In2STe2 (Imm2, no. 44), (100)-oriented surface, d_slab = 6.5 Å / HSE / E_vac − E_VBM 6.17 eV
Bi2Se3O10 (C2/c, no. 15), indium incorporated on the bismuth sublattice, substitution level 1/4 / r²SCAN / energy of substitution -0.37 eV
ordered In0.875Ga0.125As (I-4m2, no. 119), aluminum incorporated on the indium sublattice (site 3 of 3), substitution level 1/14 / r²SCAN (remark: doubtful: it includes the strain energy of another functional's geometry) / energy of substitution -0.50 eV
GeBi2S2Te2 (R3m, no. 160), two-dimensional crystal, 1L / r2SCAN+rVV10 / cleavage energy Ecl 0.38 J m⁻²
Ni2B (I4/mcm, no. 140) / WC / N(E) within ~0.4 eV of EF 0.666 states/eV per atom
ZrAuZn2 (F-43m, no. 216) / r²SCAN / N(E) within ~0.4 eV of EF 0.321 states/eV per atom
BaSi2 (P6/mmm), Cs substituting for Ba, 1 in 12 / PBEsol+SOC / N(E) within ~0.4 eV of EF 0.528 states/eV per atom
Nb2VCN2 (P3m1), neutral N interstitial, 48-atom cell / r²SCAN / N(E) within ~0.4 eV of EF 0.395 states/eV per atom